DFT results

CuFe2O4 (I41/amd, tetragonal), Na_Cu, 1 in 4 | DFT (PBEsol) | substitutional energy: -1.44 eV